{"formula": "uncovered amorphous Al2O3 surface", "case": "one impact of a neutral 35 eV Ar atom, θin = 0°, aimed 0.1 Å from the topmost atom, here O, along a line 0.10 Å from O in the top level and 1.49 Å from Al 0.5 Å below the top level, surface at 0 K, at peak projectile force", "xc": "r2SCAN+rVV10 on r2SCAN geometries", "remark": "not checked against measurements; one trajectory, not a mean; a learned potential made the glass", "potential energy referenced to the undisturbed surface and a distant projectile [eV]": 12.39}
{"formula": "β-Si3N4 (0001) with 6.0 NH2 and 6.0 NH per square nanometre, in which 6.0 NH2 per square nanometre have been exchanged for Cl", "case": "one impact of a neutral 25 eV Ar atom, polar angle 0°, aim 0.1 Å from highest Si, trajectory clearing Cl at 1.7 Å above the top by 1.00 Å and Si at 0.1 Å below the top by 0.10 Å, T_slab = 0 K, at F_max on the projectile", "xc": "r²SCAN", "remark": "not checked against measurements; one trajectory, not a mean", "potential energy referenced to the undisturbed surface and a distant projectile [eV]": 9.21}
{"formula": "adsorbate-free TiN(100)", "case": "one impact of a neutral 5 eV F atom, incident along the normal, aimed at a point 0.1 Å from the highest Ti atom, on a line that passes 0.10 Å from Ti 0.2 Å below the top and 0.10 Å from N 2.2 Å below the top, slab at 0 K, at the moment of the greatest force on the projectile", "xc": "RPBE on r2SCAN geometries", "remark": "not checked against measurements; one trajectory, not a mean", "potential energy referenced to the undisturbed surface and a distant projectile [eV]": 4.60}
{"formula": "α-cristobalite SiO2(101) slab with 4.9 Si–H units per nm²", "case": "one impact of a neutral 25 eV Ar atom, incidence normal to the surface, impact site 0.1 Å from the uppermost Si atom, passing 0.68 Å from H sitting 1.3 Å above the top and 0.10 Å from Si sitting at the top, target at 0 K, taken at the strongest force on the projectile", "xc": "PBEsol on r2SCAN geometries", "remark": "not checked against measurements; one trajectory, not a mean", "potential energy referenced to the undisturbed surface and a distant projectile [eV]": 12.97}